{"compound": "Ag₆AsPO₈", "space_group": "P23, no. 195", "method": "PBE+D3", "remark": "doubtful", "average DOS within approximately ±0.4 eV of the Fermi level [states/eV per atom]": 0.070}
{"compound": "W₂MoNbS₈", "space_group": "P6̄m2, no. 187", "method": "PBE+D3(BJ)", "density [g/cm^3]": 6.382, "average nearest-neighbor distance [Å]": 2.419, "a-axis length [Å]": 3.188, "unit-cell parameter c [Å]": 24.04, "Nb-site bond length averaged over the 6 nearest neighbours [Å]": 2.441}
{"compound": "In₄Al₂As₅Sb", "space_group": "Cm, no. 8", "method": "r2SCAN0", "calculated bandgap [eV]": 1.33}
{"compound": "Pd₅InAs", "space_group": "P4/mmm, no. 123", "system": "-1% biaxial strain in the (001) plane", "method": "PBE", "average DOS within approximately ±0.2 eV of the Fermi level [states/eV per atom]": 0.175, "elastic strain energy [meV per atom]": 2.373, "mean biaxial stress (tension positive) [GPa]": -2.284}